First-principles data

formula; symmetry; system; experiment; theory; remark; result
W2SeTe3; P3m1; -3% axial strain in the [1-100] direction; -; HSE06@PBE; -; computed smallest direct gap 1.567 eV
alpha-tin(II) selenide; Pnma; biaxially strained by -2.4% in the (100) plane; unstrained SnSe (Pnma): band gap 0.9 eV (indirect); GW (G₀W₀@PBE); doubtful: the k-points may have missed a band edge, or a crossing of bands; computed band gap 0.36 eV
Mn2CoAuSb2; R3m; -; -; DFT-PBE; -; volume 19.1 Å³/atom
rhombohedral potassium iodate; R3m; relaxed from R3; KIO3 (P1): formation enthalpy -501.4 kJ/mol (298 K); SevenNet-0 (machine-learned potential); -; formation energy -1.03 eV/atom